According to r²SCAN, CeHf3N4 (R-3m) has a volume-normalised absorption cross-section of a small spherical particle in water over 400–700 nm of 43 μm²/μm³ and a volume-normalised absorption cross-section of a small spherical particle in water over 700–1350 nm of 5.1 μm²/μm³. At the r²SCAN+U level, Co2Pt2O7 (Fd-3m) shows a volume-normalised absorption cross-section of a small spherical particle in water over 400–700 nm of 6.5 μm²/μm³ and a volume-normalised absorption cross-section of a small spherical particle in water over 700–1350 nm of 15 μm²/μm³. At the r²SCAN level, BaPt4Zn6 (P-6m2) shows a volume-normalised absorption cross-section of a small spherical particle in water over 400–700 nm of 18 μm²/μm³ and a volume-normalised absorption cross-section of a small spherical particle in water over 700–1350 nm of 3.3 μm²/μm³. According to r²SCAN, La2Au3ZnGa4 (P-4m2) has a volume-normalised absorption cross-section of a small spherical particle in water over 400–700 nm of 19 μm²/μm³ and a volume-normalised absorption cross-section of a small spherical particle in water over 700–1350 nm of 6.3 μm²/μm³. At the r²SCAN level, LaRu2GeP (I4mm) shows a volume-normalised absorption cross-section of a small spherical particle in water over 400–700 nm of 13 μm²/μm³ and a volume-normalised absorption cross-section of a small spherical particle in water over 700–1350 nm of 7.2 μm²/μm³. At the r²SCAN level, VMoB2 (Amm2) shows a volume-normalised absorption cross-section of a small spherical particle in water over 400–700 nm of 14 μm²/μm³ and a volume-normalised absorption cross-section of a small spherical particle in water over 700–1350 nm of 5.0 μm²/μm³. According to r²SCAN, Rh4CuGa3 (Pmmm) has a volume-normalised absorption cross-section of a small spherical particle in water over 400–700 nm of 16 μm²/μm³ and a volume-normalised absorption cross-section of a small spherical particle in water over 700–1350 nm of 5.6 μm²/μm³. According to r²SCAN, La6Co2Ru (C2/m) has a volume-normalised absorption cross-section of a small spherical particle in water over 400–700 nm of 12 μm²/μm³ and a volume-normalised absorption cross-section of a small spherical particle in water over 700–1350 nm of 4.5 μm²/μm³. According to r²SCAN, Y2Rh2Zn (Immm) has a volume-normalised absorption cross-section of a small spherical particle in water over 400–700 nm of 15 μm²/μm³ and a volume-normalised absorption cross-section of a small spherical particle in water over 700–1350 nm of 6.4 μm²/μm³. At the r²SCAN level, NiCuZn5 (P4/mmm) shows a volume-normalised absorption cross-section of a small spherical particle in water over 400–700 nm of 19 μm²/μm³ and a volume-normalised absorption cross-section of a small spherical particle in water over 700–1350 nm of 2.0 μm²/μm³. According to r²SCAN, Ag6Se2F (C2/m) has a volume-normalised absorption cross-section of a small spherical particle in water over 400–700 nm of 13 μm²/μm³ and a volume-normalised absorption cross-section of a small spherical particle in water over 700–1350 nm of 4.3 μm²/μm³. According to r²SCAN, BaMgZn2Al (I4mm) has a volume-normalised absorption cross-section of a small spherical particle in water over 400–700 nm of 21 μm²/μm³ and a volume-normalised absorption cross-section of a small spherical particle in water over 700–1350 nm of 5.0 μm²/μm³. According to r²SCAN, HfRh5Al4 (P4/mmm) has a volume-normalised absorption cross-section of a small spherical particle in water over 400–700 nm of 18 μm²/μm³ and a volume-normalised absorption cross-section of a small spherical particle in water over 700–1350 nm of 5.1 μm²/μm³. At the r²SCAN level, BaPtGa3 (I4mm) shows a volume-normalised absorption cross-section of a small spherical particle in water over 400–700 nm of 24 μm²/μm³ and a volume-normalised absorption cross-section of a small spherical particle in water over 700–1350 nm of 4.0 μm²/μm³. According to r²SCAN, La2MnCuN (P4/mmm) has a volume-normalised absorption cross-section of a small spherical particle in water over 400–700 nm of 23 μm²/μm³ and a volume-normalised absorption cross-section of a small spherical particle in water over 700–1350 nm of 8.1 μm²/μm³. According to r²SCAN, Zr2MnSi2 (P4/mbm) has a volume-normalised absorption cross-section of a small spherical particle in water over 400–700 nm of 14 μm²/μm³ and a volume-normalised absorption cross-section of a small spherical particle in water over 700–1350 nm of 4.9 μm²/μm³. According to r²SCAN, MgPd3Zn3 (R-3m) has a volume-normalised absorption cross-section of a small spherical particle in water over 400–700 nm of 30 μm²/μm³ and a volume-normalised absorption cross-section of a small spherical particle in water over 700–1350 nm of 3.2 μm²/μm³. At the r²SCAN level, BaAgGa (C2/m) shows a volume-normalised absorption cross-section of a small spherical particle in water over 400–700 nm of 22 μm²/μm³ and a volume-normalised absorption cross-section of a small spherical particle in water over 700–1350 nm of 6.9 μm²/μm³. At the r²SCAN level, ZrTi2C3 (P-3m1) shows a volume-normalised absorption cross-section of a small spherical particle in water over 400–700 nm of 13 μm²/μm³ and a volume-normalised absorption cross-section of a small spherical particle in water over 700–1350 nm of 6.0 μm²/μm³. According to r²SCAN, ScNiIn5 (P4/mmm) has a volume-normalised absorption cross-section of a small spherical particle in water over 400–700 nm of 11 μm²/μm³ and a volume-normalised absorption cross-section of a small spherical particle in water over 700–1350 nm of 4.3 μm²/μm³. At the r²SCAN level, ScZrCS (P-3m1) shows a volume-normalised absorption cross-section of a small spherical particle in water over 400–700 nm of 15 μm²/μm³ and a volume-normalised absorption cross-section of a small spherical particle in water over 700–1350 nm of 10 μm²/μm³. At the r²SCAN level, Sr2Ag4InGa3 (P-4m2) shows a volume-normalised absorption cross-section of a small spherical particle in water over 400–700 nm of 32 μm²/μm³ and a volume-normalised absorption cross-section of a small spherical particle in water over 700–1350 nm of 4.0 μm²/μm³. According to r²SCAN+rVV10, AuSn3P (P2_1/m) has a volume-normalised absorption cross-section of a small spherical particle in water over 400–700 nm of 15 μm²/μm³ and a volume-normalised absorption cross-section of a small spherical particle in water over 700–1350 nm of 4.2 μm²/μm³. According to r²SCAN, SrPtSbO6 (P312) has a volume-normalised absorption cross-section of a small spherical particle in water over 400–700 nm of 3.0 μm²/μm³ and a volume-normalised absorption cross-section of a small spherical particle in water over 700–1350 nm of 4.5 μm²/μm³.